Simulation summary

| Formula | System | Functional | Remark | Result |
|---|---|---|---|---|
| CH3CH2C(O)CHCCHCHCH* dissociation to CH3CHC(O)CHCCHCHCH* + H* at the (0001) surface of ruthenium | - | rev-vdW-DF2 | not checked against measurements | reaction energy (each species adsorbed separately) -0.59 eV |
| hydroxylated hexagonal La2O3(0001) surface with 10.0 OH/nm² | reaction O-H* + O-Hf(NEtMe)3* → (O)2Hf(NEtMe)2* + HNEtMe (later ligand exchange; following O-H* + Hf(NEtMe)4 → O-Hf(NEtMe)3* + HNEtMe; the grafted Hf is bonded to one O and one OH of the surface), A = 1.20 nm² per surface cell | RPBE//r2SCAN+rVV10 | not checked against measurements | reaction energy (to the separated products) -0.90 eV; reaction energy (to the separated products, at the best site found) -0.83 eV; reaction energy (to the adsorbed products, before desorption) -0.35 eV; desorption energy of the gaseous product -0.54 eV |